1. SiH(NMe2)3 adsorbed on α-cristobalite SiO2(101) with 4.9 Si-CH3 per nm², associative (non-dissociative) adsorption at 0.61 nm⁻²: HSE06-D3//r2SCAN+rVV10 (remark: not checked against measurements) adsorbate binding energy Eb (more negative = stronger binding) -0.68 eV